Task: estimate the r2SCAN result for La3YPd4O10 [Pm].
Answer: mass density 7.368 g/cc, mean distance to the closest neighbouring atom 2.119 Å, length of lattice vector a 6.619 Å, lattice constant b 5.591 Å, unit-cell edge length c 6.646 Å and lattice parameter β (conventional cell) 90.29 degrees

Task: estimate the HSE06 result for Mg2Zn3S3Se2 [Cm].
Answer: formation enthalpy -1.13 eV/atom